DFT results

At the HSE12+SOC level, the CsHgBiF₆ (112̄0) surface (space group P312) (thickness t = 6.2 Å) shows an IP of 8.50 eV.
At the DFT (r2SCAN) level, Sc₃Rh (space group Pnma) shows an a-axis lattice constant of 6.638 Å, a cell parameter along the b axis of 8.468 Å, a c of 6.069 Å, a ρ of 4.629 g cm⁻³, an avg. NN distance rNN of 2.611 Å and a minimum nearest-neighbour distance of 2.578 Å.
At the HISS level, B₂PAs (space group I4̄2d) shows a calculated bandgap energy of 2.21 eV.
At the hybrid DFT (HSE06) level, a (001) film of FeRh₂Al₈ (slab thickness of about 11 Å, indexed in the ordered cell, Al atoms nearest the surface replaced with In) (remark: doubtful) shows a net spin moment of 0.11 μB per atom.